B2NP (R3m), -0.8% biaxial strain in the (11-20) plane by PBEsol => ε⊥ (normal to the (11-20) plane) 0.314 %
scandium bismuth iron oxide ScBiFe2O6 (R3) by PBE => net magnetic moment μ 0.00 μ_B/atom